{"compound": "tetragonal Ti2RbCP", "space_group": "P4mm", "method": "r2SCAN meta-GGA", "calculated bandgap energy [eV]": 0.00}